1. OsNaKBr6 in #163: r2SCAN+rVV10 enthalpy of formation -0.92 eV atom⁻¹
2. C14H30CoN2O16 in P-1: r2SCAN+U+rVV10 enthalpy of formation -0.73 eV atom⁻¹
3. IrAlAcO6 in #149: r²SCAN enthalpy of formation -2.33 eV atom⁻¹
4. Sc4CaSb5 in #71: r2SCAN+rVV10 enthalpy of formation -1.08 eV atom⁻¹